DFT results

At the DFT-PBEsol level, lithium fluoride (LiF) (-1.6% isotropic strain within the (110) plane) shows an energy relative to the unstrained cell of 2.916 meV/atom and a mean in-plane stress, positive in tension of -2.872 GPa.
At the MACE-MPA-0 (machine-learned potential) level, A15 tungsten (-2.4% isotropic strain within the (110) plane) shows an energy relative to the unstrained cell of 22.43 meV/atom and a mean in-plane stress, positive in tension of -9.982 GPa.